{"formula": "monoclinic ZrO2", "sg": "P21/c", "case": "In on Zr's site, charge -1", "xc": "HSE06", "k_stretch(In–O) for the 7th nearest O [eV/Å²]": -0.5}